First-principles data

crystal	case	functional	remark	Mg 2p XPS peak position in binding energy (E_F = 0, calibrated to one measured peak) [eV]
metal-insulator-metal stack (amorphous HfO2, TiN(001) electrodes, O excess of 5.2 atoms/nm²)	added Mg atom (bonded to 5 O at 1.91 to 2.08 Å; 3.1 Å into the amorphous HfO2 from the electrode's outer plane) at Mg on Hf's site (3.1 Å into the amorphous HfO2 from the electrode's outer plane) in a stack	PBEsol ΔSCF on r²SCAN geometries	atoms' shifts narrowly missed their lab check; one small model of the interface; the stack has a lower, rebuilt form; the oxide's binding energies are probably too high	49.08